First-principles data

AM05 predicts that TiPtSi [P-62m, no. 189] has a V/N of 14.5 Å^3/atom.
PBEsol predicts that InAl2N3 [I-4m2] (at 20 GPa) has a V/N of 10.9 Å^3/atom.
r2SCAN predicts that AlB2-type CaSi₂ [P6/mmm, no. 191] (under an applied pressure of 2.5 GPa) has a ΔV/V of -3.504 %.
PET-MAD-S 1.6 (machine-learned potential) predicts that PbTiSe3 [P-1] has a Debye temperature from elastic constants of 166.4 K.